Calculated properties

Within r²SCAN+U, CrNbVO6 (P42nm) is found to have a formation energy from the elements of -2.65 eV/atom.
Within r²SCAN, La2CdO4 (C2/m) is found to have a formation energy from the elements of -2.95 eV/atom.
Within r²SCAN, NaBiW2O8 (I-4) is found to have a formation energy from the elements of -2.16 eV/atom.
Tl3O3F (Pm) was studied in r²SCAN+rVV10, where its formation energy from the elements equals -1.01 eV/atom.